HSbS2 (C2/m) (+2.4% biaxial strain in the (010) plane) was studied in BEEF-vdW, where its lowest ω_opt(Γ) (< 0 if imaginary) equals -44.21 cm^-1.
Within PBEsol, Ni4AgIn (No. 65) is found to have a lowest ω_opt(Γ) (< 0 if imaginary) of 106.0 cm^-1.
SrAg2PbS4 (No. 23) (at the lattice parameters of SrAg2GeS4) was studied in r2SCAN, where its lowest ω_opt(Γ) (< 0 if imaginary) equals 51.09 cm^-1.
CGe2Si5 (No. 156) ([11-20]–[1-100] shear strain: +2.25%) was studied in PBEsol, where its lowest ω_opt(Γ) (< 0 if imaginary) equals 68.35 cm^-1.
Within r2SCAN, YZrF6 (No. 225) is found to have a lowest ω_opt(Γ) (< 0 if imaginary) of 51.17 cm^-1.
Within vdW-DF-C09, 1T-palladium diselenide (No. 164) (pressurized to 1 GPa) is found to have a lowest ω_opt(Γ) (< 0 if imaginary) of 126.9 cm^-1.
Within r2SCAN, Ca2ScO3Cl (No. 129) is found to have a lowest ω_opt(Γ) (< 0 if imaginary) of -113.7 cm^-1, a direction-averaged optical dielectric constant of 3.639, a mean long-wavelength refractive index of 1.907 and a birefringence Δn (ne − no) of -0.003.
BaScCuSe3 (No. 63) was studied in PET-MAD-S 1.6 (machine-learned potential), where its lowest ω_opt(Γ) (< 0 if imaginary) equals 54.69 cm^-1, its mean phonon thermal conductivity κph at a temperature of 300 K equals 2.405 W/m-K and its κl,avg (300 K, no isotope scattering) equals 2.429 W/m-K.
Within HSE06, Y2RuNi3 (No. 166) is found to have a lowest ω_opt(Γ) (< 0 if imaginary) of 102.6 cm^-1.
Within PBEsol, Ti3Cu2 (I4/mmm) is found to have a lowest ω_opt(Γ) (< 0 if imaginary) of 152.9 cm^-1.
RhIn2 (No. 225) was studied in PET-OMAD-S (machine-learned potential), where its lowest ω_opt(Γ) (< 0 if imaginary) equals 143.3 cm^-1.
Ba2Au (No. 164) ([11-20]–[0001] shear strain: +4.5%) was studied in HSE06, where its lowest ω_opt(Γ) (< 0 if imaginary) equals 55.78 cm^-1.
Within GFN1-xTB (tight binding), delta′-dititanium nitride ((001) biaxial strain, ε = +1%) is found to have a lowest ω_opt(Γ) (< 0 if imaginary) of 190.2 cm^-1.
VCoGe (P63/mmc) (-2.4% biaxial strain in the (0001) plane, other dimensions held) was studied in PBEsol, where its lowest ω_opt(Γ) (< 0 if imaginary) equals 68.69 cm^-1.
Pd3CuSn2 (No. 123) was studied in HSE12s, where its lowest ω_opt(Γ) (< 0 if imaginary) equals 47.53 cm^-1.
Ba2SrMgZn2Se6 (No. 12) was studied in PBEsol, where its lowest ω_opt(Γ) (< 0 if imaginary) equals 49.63 cm^-1, its direction-averaged optical dielectric constant equals 6.176 and its mean long-wavelength refractive index equals 2.485.